First-principles data

## bond-switch-generated a-SiO2 of normal density, one He atom, at one supercell's bottleneck, ringed by 7 Si and 7 O atoms and centred 2.44 Å from the nearest atom of the empty host, with a closest He–O contact of 2.47 Å
transition-state theory on r2SCAN+rVV10 results
remark: this method missed its lab check on average over such films; the glass is a bond-switching model; uncertain by an order of magnitude or more; this model of silica is too open, and so too permeable
log10 of the permeability in mol/(m s Pa) (that cell's, dilute gas, 25 °C): -14.7
log10 of the permeability in mol/(m s Pa) (that cell's, dilute gas, 200 °C): -14.1
log10 of the permeability in mol/(m s Pa) (that cell's, dilute gas, 400 °C): -13.7
log10 of the permeability in mol/(m s Pa) (that cell's, dilute gas, 900 °C): -13.3